Computed values

[vdW-DF2] AlHMe2 adsorbed on bare Cu(111), coverage 1.14 per nm², intact: length of the shortest adsorbate-to-surface H-Cu bond = 1.66 angstrom